At the PET-MAD-S 1.6 (machine-learned potential) level, Rb2WClI4Br [I4mm] (remark: doubtful: the cell and its end members may not have kept one structure) shows an enthalpy of mixing ΔH_mix from the I4mm end members Rb2WClBr5 and Rb2WClI5 of -7.652 meV atom⁻¹.